Calculated properties

crystal, system, theory, remark, result
amorphous SiO2 with a surface Si-CH3 density of 4.1 nm⁻², "etch step (*O)2Si(CH3)2 + H2O(g) → (*O)2Si(CH3)(OH) + CH4(g) (H2O replacing CH3), 1.45 nm² slab cell, reaction at the Si with starting bonds of 1.64 and 1.65 Å to O and 1.84 and 1.85 Å to C, of which the 1.85 Å one is cleaved", transition-state theory on RPBE//r2SCAN+rVV10, r2SCAN+rVV10 missed its lab check on barriers; may include the release of crowding strain; one patch of a glass that a learned potential made; one site of one small amorphous model, log10(r/s⁻¹) for barrier crossing per vacant site from the gas at 1 Torr and 25 °C -36.0; log10(r/s⁻¹) for barrier crossing per vacant site from the gas at 1 Torr and 250 °C -19.7; log10(r/s⁻¹) for barrier crossing per vacant site from the gas at 1 Torr and 600 °C -10.9
H-passivated Si(001)-2×1, "reaction SiH3CH3(g) + H* → SiH2CH3* + H2(g) (exchange with a surface group; the two bonds swap partners) at a surface Si atom, cell area 2.36 nm²", transition-state theory on HSE06-D3(BJ)//r2SCAN+rVV10 with a CCSD(T) cluster correction, not checked against measurements, log10(r/s⁻¹) per free site from the gas at 1 Torr and 400 °C -16.1; log10(r/s⁻¹) per free site from the gas at 1 Torr and 600 °C -11.8; log10(r/s⁻¹) per free site from the gas at 1 Torr and 800 °C -9.0; log10(r/s⁻¹) per free site from the gas at 1 Torr and 1000 °C -7.1; lg(k/s⁻¹) for passage over the barrier from the adsorbed state at 400 °C -7.8; lg(k/s⁻¹) for passage over the barrier from the adsorbed state at 600 °C -3.1